{"formula": "Rh(cyclo[C(CH2)CHCHCHCH]) on the Rh(211) surface", "xc": "rev-vdW-DF2", "shortest bond between an Rh atom of the adsorbate and an Rh atom of the surface [Å]": 2.55, "shortest adsorbate-to-substrate C–Rh bond distance [Å]": 2.14, "d(Rh–C) in the adsorbate [Å]": 2.04, "longest C-C bond length in the adsorbate [Å]": 1.49}